Computed values

r²SCAN+rVV10 gives CoCp(CO)2 adsorbed on hydroxylated rutile SnO2(110), with 4.7 terminal OH and 4.7 bridging OH per nm² (associative (non-dissociative) adsorption at 0.78 nm⁻²) (remark: the gap nearly closes, so it's sensitive to the cell and method) a net Bader charge of the adsorbate of 0.03 e and a vacuum level shift upon adsorption of -0.35 eV.